Calculated properties

Crystal  Functional  Activation barrier with respect to the separately adsorbed reactants [eV]
surface reaction C2H2(ads) + O(ads) → CHC(ads) + OH(ads) on Rh(111)  RPBE//rev-vdW-DF2  1.84